Calculated properties

With r2SCAN+rVV10, we obtain for Pd 2-mer on clean Si(100) reconstructed p(2×2) with buckled dimers (not reacted with the substrate) (remark: this method missed its lab check; an atom lies within the surface) a relative energy of the upright or heaped isomer with respect to the flat-lying isomer of 0.76 eV.
Calculations on an O atom (neighbours Ga at 1.98 Å (which has 4 O), In at 2.15 Å (5 O), In at 2.22 Å (5 O), In at 2.27 Å (5 O); 2.7 Å from the defect) at an O vacancy (charge 0; the missing O was bonded to 4 In; nearest metals In at 1.5 Å, In at 2.2 Å, In at 2.2 Å, In at 2.5 Å and In at 3.7 Å) in amorphous In-Ga-O with In:Ga = 3:1 with r2SCAN with half a core hole (remark: such values missed their lab check; a learned potential made the glass) yield an O K-edge absorption onset shift relative to the same atom without the defect of -0.87 eV and a centre-of-gravity shift of the O K-edge absorption spectrum with respect to the same atom in the defect-free cell of -0.17 eV.
Calculations on the F_O-Va_O associate in sapphire (aluminium oxide) (net spin moment: 1 μB for charge 0, 0 μB for charge -1) with hybrid DFT (HSE06) (remark: such values missed their lab check) yield a Franck–Condon shift d_FC in charge state 0, from the geometry of charge state -1 of 1.34 eV, a HR factor, q = 0, starting at the q = -1 geometry of 20, an effective harmonic phonon energy of the q = 0 potential energy curve in the 0/-1 configuration coordinate diagram of 58 meV, a Franck–Condon shift d_FC in charge state -1, from the geometry of charge state 0 of 1.31 eV, a HR factor, q = -1, starting at the q = 0 geometry of 19 and an effective harmonic phonon energy of the q = -1 potential energy curve in the 0/-1 configuration coordinate diagram of 59 meV.
Calculations on one Cu atom in Ti(0001) (substitutional site, top surface layer) with r2SCAN+rVV10 on rescaled rev-vdW-DF2 geometries (remark: the same calculation in rev-vdW-DF2 missed its lab check on pure metals; magnetic, but relaxed without spin) yield a substitution energy E_sub (Cu on the Ti site, elemental solid reference states) of -0.38 eV and a seg. energy (ref. like site at depth 4.5 Å, negative favors this site) of -0.54 eV.
With r2SCAN+rVV10//rev-vdW-DF2, we obtain for the reaction SiH2I2* → SiH2I* + I* on Si-terminated TaSi2(10-12) precovered with 9.2 Cl per nm² (1.53 nm² cell) (remark: the same calculation in rev-vdW-DF2 missed its lab check on clean surfaces' barriers; the surface itself rearranges; the layer rearranges into a higher form than its reference, and a lower one may exist; the layer has a lower arrangement that the search missed; the barrier may be too high, as the path starts above the reactants' lowest state; counts from the reactant's rearranged layer; the top may be too high, as its layer is in a higher form than the reactant's; may include a further rebuilding of the surface; the layer is metastable; DFT didn't follow the whole path) a reverse barrier referenced to the products adsorbed separately of 1.24 eV.
Calculations on cubic cadmium(II) telluride in F-43m, #216 (pure shear stress on the (110) plane in the [001] direction) with DFT (r2SCAN) (remark: past the peak, where the crystal may have given way) yield a bond distance r_Cd–Te (bond with the largest elongation, shear strain 25.8%) of 2.850 Å.
Calculations on layered hexagonal (held flat) GaN with Mg on 16.7% of the cation sites and Zr on 16.7% of the cation sites (clamped to the wurtzite phase's (0001) plane at +2% biaxial strain, one quasi-random Ga32Mg8Zr8N48 cell) with r2SCAN+rVV10 yield a N effective coordination number of 3.5 and a mean bond distance of N to its bonded neighbours of 1.962 Å.
With HISS, we obtain for Ag on Ga's site in zinc-blende GaP in F-43m (net spin 3 μB at charge +1 and 2 μB at charge 0) (remark: the spin is unsure) a configuration coordinate displacement ΔQ for the +1/0 transition of 1.96 amu^½ Å and a peak atomic displacement for the +1/0 charge-state pair of 0.08 Å.
Calculations on volume diffusion of nitrogen in copper with RPBE (remark: the same calculation in r2SCAN missed its lab check) yield a diffusion activation energy Q, including any defect formation of 0.86 eV.
With PW6B95-D3(BJ) on a saddle from the learned potential OrbMol-v2, we obtain for the ligand-exchange pathway from IrH(CO)4 + Zn(C2H5)2 to Ir(C2H5)(CO)4 + ZnH(C2H5) in the gas phase (remark: not checked against measurements; DFT didn't confirm this saddle) an electronic energy of the singlet transition state relative to the separated reactants of 229.9 kJ mol⁻¹.
With DD-RSH-CAM, we obtain for interstitial Ta in Zn4SeS3 in P-43m (an ordered alloy) (remark: a lower state may be missing; a charge may not be stable; this method missed its lab check) a most positive thermodynamically stable charge state of 5 e.
Calculations on a single Pd adatom at a B step (with a triangular microfacet) of Zn(0001) with r2SCAN+rVV10 (remark: this method missed its lab check on barriers; the adatom is metastable, as it's lower once it enters or rearranges the surface) yield a diffusion barrier for hops on the terrace above the step of 0.265 eV, an activation energy for adatom hopping along the foot of the step of 0.140 eV, a step-descent barrier by hopping, from the upper step edge of 0.419 eV, an Ehrlich–Schwoebel barrier for hopping (step-descent saddle energy minus terrace saddle energy) of 0.486 eV, a step-descent barrier by exchange, from the upper step edge of 0.006 eV and an Ehrlich–Schwöbel barrier via atomic exchange (saddle-point energy at the step minus that on the terrace) of 0.074 eV.
Calculations on NH3 adsorbed on the (111) face of iridium already covered with 1.2 cyclopentadienyl ligands per square nanometer (in-plane cell area 1.61 nm²) with optB88-vdW//rev-vdW-DF2 (remark: the same calculation in rev-vdW-DF2 missed its lab check on clean surfaces) yield a ΔE_ads (negative for stable adsorption) of -1.02 eV.
With DFT-PBEsol, we obtain for polar orthorhombic (Pca21) Hf0.25Zr0.75O2 with La on 6.25% of the cation sites and compensating vacancies on 1.56% of the O sites (no applied stress, Zr23Hf7La2O63 quasirandom supercell (one configuration), homogeneous reversal via polar-spacer layer interchange) (remark: not checked against measurements) a polarization reversal barrier of 38.0 meV per formula unit, an energy offset of the reversed-polarization state from the starting state, without dopant migration of 24.8 meV per formula unit and a half of the polarisation reversal 2P_s along the c-axis of 46.0 μC cm⁻².
Calculations on SiHCl3* dissociation to SiCl3* + H* on the (10-12) face of Si-terminated NbSi2 carrying 3.9 N(CH3)2 per nm² (in-plane cell area 1.53 nm²) with harmonic transition-state theory on rev-vdW-DF2 (remark: this method missed its lab check on clean surfaces' barriers; the surface itself rearranges; the barrier may be too low, as DFT didn't follow the whole path; may be too fast, as any rise to the separated fragments isn't counted) yield a log10(k_1/s⁻¹), forward step, T = 200 °C of 4.1, a log10(k_1/s⁻¹), forward step, T = 300 °C of 5.5, a log10(k_1/s⁻¹), forward step, T = 400 °C of 6.6 and a log10(reaction probability per collision from the gas) at 300 °C, site blocking by the layer ignored of -7.3.
Calculations on oxygen vacancy in amorphous mixed In–Sn oxide, metal ratio In:Sn = 5:1 with HSE06 (relaxed in HSE06) (remark: a learned potential made the glass; not checked against measurements) yield a standard deviation over sites of the lowest single-hop vacancy migration barrier, charge +2 of 0.42 eV.
Calculations on the SnSSe-on-HfSe2 bilayer, with the SnSSe layer ordered S-Sn-Se upward, going from AbC AcB to AbC BaC stacking by sliding (stacking sequence read from the bottom up, capital letters denote anions, lattice-matched by strain) with rev-vdW-DF2 (remark: not checked against measurements; rough, as the gap is nearly or fully closed) yield a change in the potential step ΔV = V(vacuum above) − V(vacuum below) of -134.0 mV and a switchable 2D sheet polarization (half the size of the change in dipole per area normal to the plane) of 0.593 pC/m.
Calculations on Ge on Si's site near the interface of SiO2 on Si0.75Ge0.25(001) strained to Si (within a-SiO2, 1.2 Å beyond interface 1, first shell of 4 O) with HISS (remark: one site in one model; shallow levels aren't counted) yield an equilibrium defect charge state across the full band gap of Si0.75Ge0.25 of 0.00 e.
Calculations on the Sn_C-Va_C associate in cubic diamond (carbon) (charge -1, spin 1/2, about C2h symmetry, nucleus: C with 3 C at 1.51 Å and 1 Sn at 2.08 Å, 2.84 Å from the atom with the most spin, mean of 2 alike) with r2SCAN on HSE06 geometries yield a spin density integrated over the atom's Voronoi cell of -0.009 electrons.
With r2SCAN molecular dynamics, we obtain for the recoil ejection of SiF2 from the surface of α-quartz SiO2(0001) with 9.7 geminal silanols per nm², then modified (OH replaced by F: 6.3 per nm²) (kick along the outward normal to the group SiF2 as a whole, which has 2 Si-O bonds to the surface and whose Si lies 1.28 Å below the highest atom, 1.44 nm² cell at 0 K, one trajectory after a recoil of 17.77 eV, the departing fragment being the kicked atoms with any ligands that hung on them, less any that have broken away) (remark: may be off, as the trajectory didn't conserve energy well) a M_frag (atomic spheres) at 278.23 fs of 0.00 μ_B and a M_frag (atomic spheres) at 344.23 fs of 0.00 μ_B.
Calculations on gaseous Ru(iPrCp)2 (name: bis(isopropylcyclopentadienyl)ruthenium) with binary-encounter-Bethe (BEB) theory on G0W0 levels//ωB97X-D3(BJ) (remark: not checked against measurements) yield an electron-impact total ionization cross section (TICS) at 50 eV of 48.1 Å², an electron-impact total ionization cross section (TICS) at 70 eV of 50.2 Å², an electron-impact total ionization cross section (TICS) at 100 eV of 48.3 Å², an electron-impact total ionization cross section (TICS) at 200 eV of 37.9 Å², an electron-impact total ionization cross section (TICS) at 500 eV of 22.1 Å² and an electron-impact total ionization cross section (TICS) at 1000 eV of 13.3 Å².
With ωB97M-V/C-PCM//B3LYP-D4, we obtain for the process HOCl + SiH2(OH)(SiH3) → HCl + SiH2(OH)(OSiH3) in the aqueous phase (undissociated solutes at 1 mol L⁻¹ in pure water, no explicit solvent molecules) (remark: checked against only a few measurements) a reaction free energy at 25 °C of -457.2 kJ mol⁻¹.
With optB88-vdW//rev-vdW-DF2, we obtain for the reaction Ru(CH3CH(CH2)CH3)F4* → Ru(CH3C(CH2)CH3)F4* + H* on Al/Ru-terminated RuAl(110) (remark: the same calculation in rev-vdW-DF2 missed its lab check) an activation energy from the adsorbed reactant of 0.77 eV.
Calculations on an O atom (neighbours Ga at 1.86 Å (which has 4 O), In at 2.11 Å (5 O), In at 2.14 Å (4 O)) in low-density amorphous InGaZnO4 (4.75 g/cm³) (pristine structure from quench run 7, 1 eV line broadening, absolute energy scale set by the measured peak of ZnO) with r2SCAN with half a core hole (remark: such values missed their lab check; a learned potential made the glass) yield an O K-edge XANES onset energy at σ = 0.25 Mb of 531.80 eV, a centroid energy of the O K-edge absorption spectrum between 528 and 548 eV of 538.46 eV, an energy of the 1st of 2 peaks in the oxygen K-edge X-ray absorption spectrum of 534.7 eV and a hν at the 2nd of 2 O K-edge absorption maxima of 537.1 eV.